Calculated properties

* La2Co (P-3m1): r2SCAN meta-GGA crystallographic density D_x 6.14 g/cm3, cohesive energy (E_coh) 4.21 eV atom⁻¹, density of states at the Fermi energy 0.80 per eV per atom
* TiCl3 (P-1): r²SCAN+U+rVV10 theoretical electronic band gap 1.7 eV
* Tl2MgF4 (I4/mmm): r2SCAN meta-GGA crystallographic density D_x 7.42 g/cm3, energy above the convex hull of competing phases -8 meV per atom, cohesive energy (E_coh) 4.07 eV atom⁻¹
* LiMn2CuP2 (P-4m2): HSE06 hybrid DFT mean atomic volume 16 Å³/atom
* CeNpO4 (Fd-3m): r²SCAN+U formation energy per atom -3.8 eV atom⁻¹
* Ba3LaBi3 (R3c): r2SCAN meta-GGA formation energy per atom -1.2 eV atom⁻¹
* RbRh2VTe6 (P-31m): r²SCAN+rVV10 theoretical electronic band gap 0.0 eV
* CoWCl5 (R3m): r²SCAN+U formation energy per atom -1.0 eV atom⁻¹
* La2CI2 (R-3m): r²SCAN+D4 theoretical electronic band gap 0.6 eV
* Tl3AsS3 (R3m): r²SCAN+rVV10 crystallographic density D_x 7.05 g/cm3, energy above the convex hull of competing phases -26 meV per atom, cohesive energy (E_coh) 3.16 eV atom⁻¹; vs lab value: density 7.1 g/cm³ (ellisite, synthetic)
* EuBi(BO3)2 (R-3): r²SCAN+rVV10 crystallographic density D_x 6.24 g/cm3, energy above the convex hull of competing phases 52 meV per atom, cohesive energy (E_coh) 5.98 eV atom⁻¹
* Co2MnMoO6 (R3): r²SCAN+U (remark: the magnetic order is undecided) magnetic moment per atom 0.0 μB per atom
* cubic Laves phase EuIr2: r2SCAN meta-GGA compression modulus 183 GPa
* Ta4Co3Sn4 (P-43m), no spin: r2SCAN meta-GGA compression modulus 158 GPa
* KNi4Be2As2 (P4/mmm): r2SCAN meta-GGA crystallographic density D_x 5.55 g/cm3, energy above the convex hull of competing phases 44 meV per atom, cohesive energy (E_coh) 4.06 eV atom⁻¹, density of states at the Fermi energy 0.39 per eV per atom
* Mn3Cl8 (C2/m): r²SCAN+U maximum atomic magnetic moment μ_max 4.38 μB, magnetisation μ_0M 0.00 T, FM stabilisation energy against the most favourable competing order -4 meV per magnetic atom
* LiCa (Cmcm): DFT (PBE) crystallographic density D_x 1.22 g/cm3, energy above the convex hull of competing phases 43 meV per atom, cohesive energy (E_coh) 1.73 eV atom⁻¹, density of states at the Fermi energy 0.81 per eV per atom
* KLuHgF6 (Imm2): r2SCAN meta-GGA formation energy per atom -3.1 eV atom⁻¹
* NaPdZr2F11 (C2/m): r2SCAN meta-GGA crystallographic density D_x 3.85 g/cm3, energy above the convex hull of competing phases 11 meV per atom, cohesive energy (E_coh) 5.14 eV atom⁻¹
* BeB2C4 (Cm): r2SCAN meta-GGA magnetic moment per atom 0.0 μB per atom
* LiZn2AlTe4 (I-4): r²SCAN+rVV10 formation energy per atom -0.7 eV atom⁻¹
* KCaAs (P4/nmm): HSEsol formation energy per atom -1.0 eV atom⁻¹
* LuMn5Bi6 (P-3m1): r2SCAN meta-GGA formation energy per atom 0.0 eV atom⁻¹
* VFeSb2 (P-3m1): r2SCAN meta-GGA mean atomic volume 20 Å³/atom